r2SCAN meta-GGA gives NiErSi3 (Cmmm, orthorhombic) an absorptive part of the interband relative permittivity at 3 eV of 17 and an absorptive part of the interband relative permittivity at 5 eV of 12. r2SCAN meta-GGA gives WSc6Sb2 (P-62m, hexagonal) an absorptive part of the interband relative permittivity at 0.5 eV of 41, an absorptive part of the interband relative permittivity at 0.75 eV of 33, an absorptive part of the interband relative permittivity at 1 eV of 20, an absorptive part of the interband relative permittivity at 1.25 eV of 25, an absorptive part of the interband relative permittivity at 1.5 eV of 25 and an absorptive part of the interband relative permittivity at 2 eV of 19. r2SCAN meta-GGA predicts that Ru2DySi2 (I4/mmm, tetragonal) has an absorptive part of the interband relative permittivity at 0.5 eV of 38, an absorptive part of the interband relative permittivity at 0.75 eV of 31, an absorptive part of the interband relative permittivity at 1 eV of 19, an absorptive part of the interband relative permittivity at 1.25 eV of 15, an absorptive part of the interband relative permittivity at 1.5 eV of 9.5 and an absorptive part of the interband relative permittivity at 2 eV of 15. r²SCAN+rVV10 gives La8Sb3PTe4 (R-3m, rhombohedral) an absorptive part of the interband relative permittivity at 0.5 eV of 11, an absorptive part of the interband relative permittivity at 0.75 eV of 4.7, an absorptive part of the interband relative permittivity at 1 eV of 2.0, an absorptive part of the interband relative permittivity at 1.25 eV of 1.1, an absorptive part of the interband relative permittivity at 1.5 eV of 1.0 and an absorptive part of the interband relative permittivity at 2 eV of 4.5. r2SCAN meta-GGA gives Ga3Ni2Sr (Cmcm, orthorhombic) an absorptive part of the interband relative permittivity at 0.5 eV of 84, an absorptive part of the interband relative permittivity at 0.75 eV of 39, an absorptive part of the interband relative permittivity at 1 eV of 20, an absorptive part of the interband relative permittivity at 1.25 eV of 16, an absorptive part of the interband relative permittivity at 1.5 eV of 16 and an absorptive part of the interband relative permittivity at 2 eV of 15. r2SCAN meta-GGA gives Zr2Ni3Si4 (Cmce) an absorptive part of the interband relative permittivity at 3 eV of 15 and an absorptive part of the interband relative permittivity at 5 eV of 11. r²SCAN+rVV10 gives SnLa2As4 (P-4m2, tetragonal) an absorptive part of the interband relative permittivity at 3 eV of 14 and an absorptive part of the interband relative permittivity at 5 eV of 7.4. r2SCAN meta-GGA predicts that Ga2CuNi3 (P-3m1, trigonal) has an absorptive part of the interband relative permittivity at 0.5 eV of 45, an absorptive part of the interband relative permittivity at 0.75 eV of 14, an absorptive part of the interband relative permittivity at 1 eV of 13, an absorptive part of the interband relative permittivity at 1.25 eV of 13, an absorptive part of the interband relative permittivity at 1.5 eV of 13 and an absorptive part of the interband relative permittivity at 2 eV of 12. r2SCAN meta-GGA gives Fe2Co5Ni (I4/mmm) an absorptive part of the interband relative permittivity at 0.5 eV of 52, an absorptive part of the interband relative permittivity at 0.75 eV of 41, an absorptive part of the interband relative permittivity at 1 eV of 28, an absorptive part of the interband relative permittivity at 1.25 eV of 24, an absorptive part of the interband relative permittivity at 1.5 eV of 26 and an absorptive part of the interband relative permittivity at 2 eV of 22. r2SCAN meta-GGA gives Y6As2TeS3 (C2/m) an absorptive part of the interband relative permittivity at 0.5 eV of 71, an absorptive part of the interband relative permittivity at 0.75 eV of 25, an absorptive part of the interband relative permittivity at 1 eV of 9.1, an absorptive part of the interband relative permittivity at 1.25 eV of 6.2, an absorptive part of the interband relative permittivity at 1.5 eV of 3.9 and an absorptive part of the interband relative permittivity at 2 eV of 2.6. r2SCAN meta-GGA gives In3AuPd2Sc3 (P-62m, hexagonal) an absorptive part of the interband relative permittivity at 0.5 eV of 13, an absorptive part of the interband relative permittivity at 0.75 eV of 10, an absorptive part of the interband relative permittivity at 1 eV of 25, an absorptive part of the interband relative permittivity at 1.25 eV of 42, an absorptive part of the interband relative permittivity at 1.5 eV of 36 and an absorptive part of the interband relative permittivity at 2 eV of 24. r2SCAN meta-GGA predicts that La3Ni2Rh2Ge4 (Immm) has an absorptive part of the interband relative permittivity at 3 eV of 11 and an absorptive part of the interband relative permittivity at 5 eV of 8.4. r2SCAN meta-GGA gives PdCo2La4 (I-42d, tetragonal) an absorptive part of the interband relative permittivity at 3 eV of 14 and an absorptive part of the interband relative permittivity at 5 eV of 6.0. r2SCAN meta-GGA predicts that AlGaCu (P4_2/mmc, tetragonal) has an absorptive part of the interband relative permittivity at 3 eV of 14 and an absorptive part of the interband relative permittivity at 5 eV of 5.7. r2SCAN meta-GGA predicts that Ag4Mg4Ba5 (I4/m, tetragonal) has an absorptive part of the interband relative permittivity at 0.5 eV of 69, an absorptive part of the interband relative permittivity at 0.75 eV of 55, an absorptive part of the interband relative permittivity at 1 eV of 36, an absorptive part of the interband relative permittivity at 1.25 eV of 24, an absorptive part of the interband relative permittivity at 1.5 eV of 18 and an absorptive part of the interband relative permittivity at 2 eV of 13. r2SCAN meta-GGA predicts that Zn4Co5 (I4/mmm, tetragonal) has an absorptive part of the interband relative permittivity at 0.5 eV of 73, an absorptive part of the interband relative permittivity at 0.75 eV of 33, an absorptive part of the interband relative permittivity at 1 eV of 23, an absorptive part of the interband relative permittivity at 1.25 eV of 20, an absorptive part of the interband relative permittivity at 1.5 eV of 18 and an absorptive part of the interband relative permittivity at 2 eV of 17. r2SCAN meta-GGA gives GaAg2Ca4 (R-3m, rhombohedral) an absorptive part of the interband relative permittivity at 3 eV of 4.8 and an absorptive part of the interband relative permittivity at 5 eV of 3.3. r2SCAN meta-GGA predicts that Ag3MgLa4 (Pmmm, orthorhombic) has an absorptive part of the interband relative permittivity at 3 eV of 8.3 and an absorptive part of the interband relative permittivity at 5 eV of 4.2. r2SCAN meta-GGA gives Zn2Rh4Y2B (I4/mmm, tetragonal) an absorptive part of the interband relative permittivity at 0.5 eV of 49, an absorptive part of the interband relative permittivity at 0.75 eV of 40, an absorptive part of the interband relative permittivity at 1 eV of 26, an absorptive part of the interband relative permittivity at 1.25 eV of 18, an absorptive part of the interband relative permittivity at 1.5 eV of 20 and an absorptive part of the interband relative permittivity at 2 eV of 19. r2SCAN meta-GGA predicts that La2MgAg3Zn4 (P-4m2) has an absorptive part of the interband relative permittivity at 0.5 eV of 105, an absorptive part of the interband relative permittivity at 0.75 eV of 47, an absorptive part of the interband relative permittivity at 1 eV of 29, an absorptive part of the interband relative permittivity at 1.25 eV of 20, an absorptive part of the interband relative permittivity at 1.5 eV of 12 and an absorptive part of the interband relative permittivity at 2 eV of 13. r2SCAN meta-GGA gives CuRh2Ge (P4/mmm, tetragonal) an absorptive part of the interband relative permittivity at 0.5 eV of 43, an absorptive part of the interband relative permittivity at 0.75 eV of 28, an absorptive part of the interband relative permittivity at 1 eV of 23, an absorptive part of the interband relative permittivity at 1.25 eV of 29, an absorptive part of the interband relative permittivity at 1.5 eV of 29 and an absorptive part of the interband relative permittivity at 2 eV of 20. r2SCAN meta-GGA gives Al5GaAg6 (C2/m, monoclinic) an absorptive part of the interband relative permittivity at 3 eV of 10 and an absorptive part of the interband relative permittivity at 5 eV of 3.6. r²SCAN+rVV10 gives Sr3Pd4Sb4 (Immm) an absorptive part of the interband relative permittivity at 3 eV of 8.0 and an absorptive part of the interband relative permittivity at 5 eV of 6.8. r2SCAN meta-GGA predicts that SnAgDy (P6_3mc, hexagonal) has an absorptive part of the interband relative permittivity at 3 eV of 13 and an absorptive part of the interband relative permittivity at 5 eV of 8.5.